Cu2O(100) with a bridging OH density of 5.6 nm⁻², as a model of the native oxide on Cu, reaction O-H* + Ru(dmpd)2 → O-Ru(dmpd)* + Hdmpd (Ru(dmpd)2 = bis(2,4-dimethylpentadienyl)ruthenium), 1.43 nm² cell, gas at 10 Pa / transition-state theory on optB88-vdW//r2SCAN+rVV10 (remark: r2SCAN+rVV10 missed its lab check on sticking probabilities; the saddle may be that of another motion) / log10 of net reaction events per site per second at 150 °C, disregarding competing reactions: -2.0 / log10 of net reaction events per site per second at 250 °C, disregarding competing reactions: -1.8 / log10 of net reaction events per site per second at 350 °C, disregarding competing reactions: -1.6 / log10 of net reaction events per site per second at 450 °C, disregarding competing reactions: -1.4
the reaction TaNF* → TaF* + N* on N-terminated ε-TaN(10-11) / rev-vdW-DF2 (remark: the saddle has no imaginary mode on a rigid slab) / d(Ta–N) at the transition state for the bond being cleaved: 3.35 Å / transition-state net Bader charge of the adsorbate: -0.54 e / zero-point energy correction to the forward activation energy: -0.03 eV
polar Pca2₁ phase of Hf0.5Zr0.5O2 with 12.5 cat.% C, stress-free, one quasi-random Hf14Zr14C4O64 cell / r2SCAN+rVV10 / density ρ: 7.478 g/cm^3 / effective polar phonon frequency: 308 1/cm
MoOI3* → MoOI2* + I* on the Si-terminated (10-11) surface of hexagonal MoSi2 / RPBE//rev-vdW-DF2 (remark: the surface itself rearranges) / activation energy from the adsorbed reactant: 0.00 eV
alpha-Ga2O3 [R-3c], Br on O's site, in the growth that favours it most, with chemical potentials relative to the elements of -1.25 eV for Br and -3.34 eV for O / r2SCAN with HSE06 band edges + a hydrogenic model with r2SCAN's band mass (remark: not converged with the cell's size; not checked against measurements) / formation energy in the 0 charge state with the Fermi level at the valence band maximum: 5.48 eV
antipolar orthorhombic (Pbca) HfO2 with Nd on 6.25% of the cation sites and compensating vacancies on 1.56% of the O sites, stress-free, one quasi-random Hf30Nd2O63 cell / DFT-PBEsol (remark: not checked against measurements) / relative energy with respect to the ferroelectric Pca2_1 phase: -10.1 meV per formula unit
interstitial chlorine in amorphous indium zinc oxide (In:Zn = 2:1), at a site where it rests at charge -1 as a chloride ion, with Cl bonded to Zn at 2.38 Å, Zn at 2.39 Å, In at 2.67 Å, Fermi level at the conduction band minimum, against ½Cl2 / DD-PBE0 (remark: a learned potential made the glass; not checked against measurements; one site in one model; includes a lasting rearrangement of the glass) / formation energy in charge state -1: -0.32 eV
Ta solute at the hcp Ru (21-31) twin boundary, substituting for Ru, 1.07 solute atoms per nm² / LAK + Landauer transport (remark: the same calculation in r2SCAN missed its lab check on pure metals' clean boundaries; may not be converged) / excess specific resistance relative to the clean boundary: 0.037 fΩ m² / Sharvin-corrected specific resistance: 0.816 fΩ m² / mean probability of electron backscattering at the interface: 55.4 % / area-normalised Landauer conductance, G/A: 0.6787 ×10¹⁵ S/m²